Calculated properties

## fcc Cu symmetric tilt Σ5 (310)/[001] GB with Ta solute, most stable site, one solute atom per 0.81 nm²
DFT (r2SCAN) results
shortest Ta-Cu distance from the solute: 2.66 angstrom
Bader charge on the Ta solute atom: 1.29 e
Hirshfeld magnetic moment of the Ta solute: 0.00 Bohr magnetons
V_Vor(Ta solute): 14.7 Å³